First-principles data

With ωB97M-V/SMD//B3LYP-D4, we obtain for the third intermediate in breaking the Si-N bond of the silicon nitride model cluster Si(NH2)F2-NHSiH3 with H2PO4⁻ ions in water (3 further explicit waters, etchant at 1 mol/L, associative path; at this point: adduct) a bond order (Wiberg) of the Si–N linkage to the departing fragment of 0.46, a net atomic charge of the silicon centre from intrinsic atomic orbitals of 1.88 e and a leaving N atom charge (IAO) of -0.92 e. With ωB97M-V/SMD//B3LYP-D4, we obtain for the second transition state in the aqueous cleavage of the Si-N bond of SiF3-N(SiH3)2 (a cluster model of silicon nitride) by water (1 further explicit water, in pure water, associative path; at this point: 2 H transfers) a bond order (Wiberg) of the Si–N linkage to the departing fragment of 0.61, a net atomic charge of the silicon centre from intrinsic atomic orbitals of 1.96 e and a leaving N atom charge (IAO) of -1.27 e. Calculations on the fourth intermediate in the aqueous cleavage of the Si-N bond of Si(NHSiH3)(NH2)2-NHSiH3 (a cluster model of silicon nitride) by water (3 further explicit waters, in pure water, associative path; at this point: adduct) with ωB97M-V/SMD//B3LYP-D4 yield a bond order (Wiberg) of the Si–N linkage to the departing fragment of 0.67, a net atomic charge of the silicon centre from intrinsic atomic orbitals of 1.72 e, a leaving N atom charge (IAO) of -1.20 e and a Si–O Wiberg index for the newly created bond of 0.89. With ωB97M-V/SMD//B3LYP-D4, we obtain for the fourth TS on the aqueous pathway for H2PO4⁻-induced Si–N bond cleavage in the Si(NH2)2(OH)–N(SiH3)2 cluster representing silicon nitride (3 further explicit waters, etchant at 1 mol/L, associative path; at this point: Si-N breaks) a bond order (Wiberg) of the Si–N linkage to the departing fragment of 0.19, a net atomic charge of the silicon centre from intrinsic atomic orbitals of 1.82 e and a leaving N atom charge (IAO) of -1.16 e. Calculations on the second transition state in the aqueous cleavage of the Si-N bond of Si(NH2)2(OH)-NH2 (a cluster model of silicon nitride) by HO2⁻ (keeping its O-O bond) (3 further explicit waters, etchant at 1 mol/L, associative path; at this point: H transfer) with ωB97M-V/SMD//B3LYP-D4 yield a bond order (Wiberg) of the Si–N linkage to the departing fragment of 0.53, a net atomic charge of the silicon centre from intrinsic atomic orbitals of 1.74 e and a leaving N atom charge (IAO) of -0.91 e. With ωB97M-V/SMD//B3LYP-D4, we obtain for the fourth intermediate in the aqueous cleavage of the Si-N bond of Si(NHSiH3)F2-NHSiH3 (a cluster model of silicon nitride) by two HF (3 further explicit waters, etchant at 1 mol/L, its parts already together, associative path; at this point: adduct) a bond order (Wiberg) of the Si–N linkage to the departing fragment of 0.47, a net atomic charge of the silicon centre from intrinsic atomic orbitals of 1.92 e, a leaving N atom charge (IAO) of -0.92 e and a Si–O Wiberg index for the newly created bond of 0.45. Calculations on the first transition state in aqueous cleavage of the Si-N bond of Si(NH2)2(OH)-NHSiH3 (cluster model of silicon nitride) by F⁻ (no further explicit waters, etchant at 1 mol/L, associative path; at this point: Si-F forms) with ωB97M-V/SMD//B3LYP-D4 yield a bond order (Wiberg) of the Si–N linkage to the departing fragment of 0.71, a net atomic charge of the silicon centre from intrinsic atomic orbitals of 1.78 e, a leaving N atom charge (IAO) of -1.21 e and a Wiberg bond index of the forming Si–F bond of 0.18. With ωB97M-V/SMD//B3LYP-D4, we obtain for silicon nitride cluster SiH(OH)2-NHSiH3, first transition state of aqueous Si-N bond cleavage by HF2⁻ with NH4⁺ (3 further explicit waters, etchant at 1 mol/L, its parts already together, associative path; at this point: Si-F forms) a bond order (Wiberg) of the Si–N linkage to the departing fragment of 0.79, a net atomic charge of the silicon centre from intrinsic atomic orbitals of 1.61 e, a leaving N atom charge (IAO) of -1.19 e and a Wiberg bond index of the forming Si–F bond of 0.19. Calculations on the fourth transition state in the aqueous cleavage of the Si-N bond of Si(NH2)(OH)2-N(SiH3)2 (a cluster model of silicon nitride) by F⁻ with NH4⁺ (3 further explicit waters, etchant at 1 mol/L, its parts already together, associative path; at this point: Si-N breaks) with ωB97M-V/SMD//B3LYP-D4 yield a bond order (Wiberg) of the Si–N linkage to the departing fragment of 0.16, a net atomic charge of the silicon centre from intrinsic atomic orbitals of 1.85 e and a leaving N atom charge (IAO) of -1.14 e. With ωB97M-V/SMD//B3LYP-D4, we obtain for the second transition state in the aqueous cleavage of the Si-N bond of Si(OH)3-NHSiH3 (a cluster model of silicon nitride) by water (1 further explicit water, in pure water, associative path; at this point: Si-N breaks) a bond order (Wiberg) of the Si–N linkage to the departing fragment of 0.20, a net atomic charge of the silicon centre from intrinsic atomic orbitals of 1.89 e and a leaving N atom charge (IAO) of -0.97 e. With ωB97M-V/SMD//B3LYP-D4, we obtain for the third transition state in the aqueous cleavage of the Si-N bond of Si(OSiH3)(NH2)2-NHSiH3 (a cluster model of silicon oxynitride) by HO2⁻ (keeping its O-O bond) (3 further explicit waters, etchant at 1 mol/L, associative path; at this point: Si-N breaks) a bond order (Wiberg) of the Si–N linkage to the departing fragment of 0.18, a net atomic charge of the silicon centre from intrinsic atomic orbitals of 1.77 e and a leaving N atom charge (IAO) of -1.01 e. Calculations on the second transition state in the aqueous cleavage of the Si-N bond of Si(NHSiH3)2(OH)-NHSiH3 (a cluster model of silicon nitride) by H2O2 (keeping its O-O bond) (3 further explicit waters, etchant at 1 mol/L, associative path; at this point: Si-N breaks) with ωB97M-V/SMD//B3LYP-D4 yield a bond order (Wiberg) of the Si–N linkage to the departing fragment of 0.18, a net atomic charge of the silicon centre from intrinsic atomic orbitals of 1.78 e and a leaving N atom charge (IAO) of -0.98 e. With ωB97M-V/SMD//B3LYP-D4, we obtain for the intermediate of water-driven cleavage of the Si-N linkage of the SiCN cluster model Si(OH)3-N(CH3)SiH3 in the aqueous phase (3 further explicit waters, in pure water, associative path; at this point: adduct) a bond order (Wiberg) of the Si–N linkage to the departing fragment of 0.41, a net atomic charge of the silicon centre from intrinsic atomic orbitals of 1.81 e and a leaving N atom charge (IAO) of -0.79 e. With ωB97M-V/SMD//B3LYP-D4, we obtain for the third intermediate in the aqueous cleavage of the Si-N bond of Si(NHSiH3)(NH2)2-NH2 (a cluster model of silicon nitride) by acid hydrolysis with H3O⁺ (3 further explicit waters, etchant at 1 mol/L, associative path; at this point: adduct) a bond order (Wiberg) of the Si–N linkage to the departing fragment of 0.39 and a Si–O Wiberg index for the newly created bond of 0.56. Calculations on the fourth transition state in the aqueous cleavage of the Si-N bond of SiF3-NHSiF3 (a cluster model of silicon nitride) by water (3 further explicit waters, in pure water, associative path; at this point: Si-N breaks) with ωB97M-V/SMD//B3LYP-D4 yield a bond order (Wiberg) of the Si–N linkage to the departing fragment of 0.22, a net atomic charge of the silicon centre from intrinsic atomic orbitals of 2.06 e and a leaving N atom charge (IAO) of -1.03 e. With ωB97M-V/SMD//B3LYP-D4, we obtain for the first intermediate in the aqueous cleavage of the Si-N bond of Si(NH2)(OH)2-N(SiH3)2 (a cluster model of silicon nitride) by two HF (3 further explicit waters, etchant at 1 mol/L, its parts already together, associative path; at this point: adduct) a bond order (Wiberg) of the Si–N linkage to the departing fragment of 0.71, a net atomic charge of the silicon centre from intrinsic atomic orbitals of 1.85 e, a leaving N atom charge (IAO) of -1.34 e and a Si–F Wiberg index for the newly created bond of 0.49.